zinc-blende GaP, nearest-neighbor v_P–Zn_Ga pair, charge +1, spin 1/2, about C3v symmetry, nucleus: P with 4 Ga at 2.36 Å, 5.79 Å from the atom with the most spin, mean of 6 alike by r2SCAN on HSE06 geometries (remark: this charge is never the stable one; the isotropic part lacks core polarization) -> ³¹P Fermi contact hyperfine constant 17.1 MHz, ³¹P anisotropic hyperfine coupling constant b (A∥ = a + 2b) 1.47 MHz
zinc-blende InP [F-43m], Si on P's site, charge 0, spin 1/2, about Cs symmetry, nucleus: P with 4 In at 2.56 to 2.59 Å, 4.14 Å from the atom with the most spin, mean of 2 alike by HSE06 (remark: sensitive to the k-mesh; the isotropic part lacks core polarization) -> ³¹P Fermi contact hyperfine constant 24.5 MHz, ³¹P anisotropic hyperfine coupling constant b (A∥ = a + 2b) 22.0 MHz